r²SCAN+rVV10 predicts that polar orthorhombic (Pca21) Hf0.5Zr0.5O2 with Be on 3.12% of the cation sites and compensating vacancies on 1.56% of the O sites (ε = 0% (biaxial), (001) film, Zr16Hf15BeO63 SQS supercell, uniform P reversal, spacer and polar layers trading places) has a saddle-point volume per cation site of 33.51 Å3 and a calculated band gap (at the transition state) of 4.51 eV.

r²SCAN+rVV10 predicts that zinc blende ZnS with Ca on 25% of the cation sites (stress-free, one quasi-random Zn36Ca12S48 cell) has a cell volume normalized per cation site of 42.82 Å3.

r²SCAN+rVV10 predicts that magnesium and niobium co-doped Hf0.5Zr0.5O2, antipolar orthorhombic phase (Pbca), at 6.25% and 12.5% of cation sites, respectively (relaxed lattice parameters and positions (zero stress), one Hf13Zr13Nb4Mg2O64 SQS, no configurational averaging) has a cell volume normalized per cation site of 32.80 Å3.

r²SCAN+rVV10 gives B3-type GaN with cation-site occupancies of 8.33% Li and 16.7% Zr (relaxed lattice parameters and positions (zero stress), one Ga36Zr8Li4N48 SQS, no configurational averaging) a cell volume normalized per cation site of 24.02 Å3.

r²SCAN+rVV10 predicts that Pca2₁ HfO2 with 6.25% La on cation sites and 3.12% H on anion sites (zero pressure, single Hf30La2O62H2 SQS realization, uniform (no nucleation or domain walls) switching through the tetragonal phase) (remark: the tetragonal structure is distorted) has a saddle-point volume per cation site of 33.92 Å3 and a calculated band gap (at the transition state) of 4.76 eV.

r²SCAN+rVV10 gives B/Gd co-substituted wurtzite AlN with cation-site fractions of 8.33% B and 8.33% Gd (unstressed, one Al40B4Gd4N48 SQS, +P to −P along the lowest unconstrained path located, 48 f.u. switched) (remark: 4f levels left out) a saddle-point volume per cation site of 21.48 Å3, an axial ratio c/a at the transition state of 1.604 and a calculated band gap (at the transition state) of 3.13 eV.

r²SCAN+rVV10 predicts that orthorhombic Pca2₁ Hf0.5Zr0.5O2 ((011) film, +3% biaxial strain, one Hf16Zr16O64 SQS, lowest-barrier unconstrained switching path found, 32 f.u.) has a saddle-point volume per cation site of 34.51 Å3 and a calculated band gap (at the transition state) of 4.46 eV.

r²SCAN+rVV10 predicts that polar orthorhombic (Pca21) ZrO2 with In on 6.25% of the cation sites and compensating vacancies on 1.56% of the O sites (ε = +2% (biaxial), (001) film, Zr30In2O63 SQS supercell, uniform P reversal, spacer and polar layers trading places) (remark: the band's highest image may be no saddle) has a saddle-point volume per cation site of 35.19 Å3 and a calculated band gap (at the transition state) of 3.85 eV.